First-principles data

(001)-oriented AlMg<sub>5</sub>Ca<sub>6</sub> surface (Immm), 8.2 Å film
functional: MVS
theoretical band gap E<sub>g</sub>: 0.0 eV